DFT results

ordered Mg0.75Hg0.25Te [P-43m] by DFT (PBEsol) (remark: doubtful: two programs disagree under PBEsol) => mean coefficient of linear thermal expansion at room temperature 3.464 ×10⁻⁶ K⁻¹
C1 N4 Zr2 [P-3m1] by PET-OMAD-S (machine-learned potential) => C44 7.11 GPa, Poisson's ratio (Hill) 0.422, longitudinal wave velocity of the polycrystalline aggregate 6.487 km s⁻¹, polycrystalline transverse sound velocity 2.388 km s⁻¹, Debye temperature from elastic wave velocities 349.3 K
Mo1 Se3 Te1 Zr1 [P3m1], -1% equibiaxial strain in (0001) by r2SCAN+rVV10 => lowest q = 0 optical phonon frequency ν_opt (minus sign if imaginary) 19.82 cm^-1
Ga1 H6 Pb1 Tl1 [P3m1] by PET-MAD-S 1.6 (machine-learned potential) => average volume per atom 14.2 Å3/atom
ordered TiTa0.5Nb0.5Cu4 [C2/m], +1% equibiaxial strain in (010) by r2SCAN meta-GGA (remark: without LO-TO splitting) => highest phonon wavenumber at q = 0 (without LO–TO splitting) 308 cm^-1
Ba1 Ni1 O8 Si2 Sr2 [P-3m1] by DFT (PBEsol) => C44 54.30 GPa, maximum local spin moment 1.636 μB, Poisson's ratio (Hill) 0.269, longitudinal wave velocity of the polycrystalline aggregate 6.180 km s⁻¹, polycrystalline transverse sound velocity 3.476 km s⁻¹, Debye temperature from elastic wave velocities 492.4 K
Si4 W3 [I4/mmm] by PET-OMat-S (machine-learned potential) => average volume per atom 14.0 Å3/atom
In1 Pd5 [P2/m] by HSEsol => calculated band gap 0.00 eV